r2SCAN gives Ni5VZn4 [P4/mmm] a plasma frequency of 4.92 eV, a rms Fermi velocity of 4.66 ×10⁵ m/s, a resistivity times mean free path of 10.4 ×10⁻¹⁶ Ω m², a lowest plasma frequency of 4.75 eV, a highest plasma frequency of 5.23 eV and a resistivity times mean free path along best axis of 10.2 ×10⁻¹⁶ Ω m².

r2SCAN predicts that Ni7Th2 [R-3m] has a plasma frequency of 2.14 eV, a rms Fermi velocity of 1.83 ×10⁵ m/s, a resistivity times mean free path of 24.4 ×10⁻¹⁶ Ω m², a lowest plasma frequency of 2.02 eV, a highest plasma frequency of 2.35 eV and a resistivity times mean free path along best axis of 21.5 ×10⁻¹⁶ Ω m².

r2SCAN gives Fe6NiRh [Cmmm] a plasma frequency of 5.49 eV, a rms Fermi velocity of 5.89 ×10⁵ m/s, a resistivity times mean free path of 13.1 ×10⁻¹⁶ Ω m², a lowest plasma frequency of 5.34 eV, a highest plasma frequency of 5.68 eV and a resistivity times mean free path along best axis of 11.3 ×10⁻¹⁶ Ω m².

r2SCAN predicts that AgAl3La3 [C2/m] has a plasma frequency of 2.28 eV, a rms Fermi velocity of 2.87 ×10⁵ m/s, a resistivity times mean free path of 30.0 ×10⁻¹⁶ Ω m², a lowest plasma frequency of 2.08 eV, a highest plasma frequency of 2.61 eV and a resistivity times mean free path along best axis of 25.8 ×10⁻¹⁶ Ω m².

r2SCAN predicts that CrRh4IrGa2 [P4/mmm] has a plasma frequency of 3.07 eV, a rms Fermi velocity of 3.08 ×10⁵ m/s, a resistivity times mean free path of 17.4 ×10⁻¹⁶ Ω m², a lowest plasma frequency of 2.69 eV, a highest plasma frequency of 3.25 eV and a resistivity times mean free path along best axis of 15.5 ×10⁻¹⁶ Ω m².

r2SCAN predicts that Ag3CaIn3 [Pmmn] has a plasma frequency of 4.73 eV, a rms Fermi velocity of 8.36 ×10⁵ m/s, a resistivity times mean free path of 19.4 ×10⁻¹⁶ Ω m², a lowest plasma frequency of 4.13 eV, a highest plasma frequency of 5.55 eV and a resistivity times mean free path along best axis of 14.0 ×10⁻¹⁶ Ω m².

r2SCAN predicts that NReTc2 [P-6m2] has a plasma frequency of 6.03 eV, a rms Fermi velocity of 6.21 ×10⁵ m/s, a resistivity times mean free path of 8.55 ×10⁻¹⁶ Ω m², a lowest plasma frequency of 5.32 eV, a highest plasma frequency of 7.25 eV and a resistivity times mean free path along best axis of 6.02 ×10⁻¹⁶ Ω m².

r2SCAN gives Y2MnCoSi2 [P-4m2] a plasma frequency of 2.24 eV, a rms Fermi velocity of 2.58 ×10⁵ m/s, a resistivity times mean free path of 28.5 ×10⁻¹⁶ Ω m², a lowest plasma frequency of 2.13 eV, a highest plasma frequency of 2.29 eV and a resistivity times mean free path along best axis of 27.9 ×10⁻¹⁶ Ω m².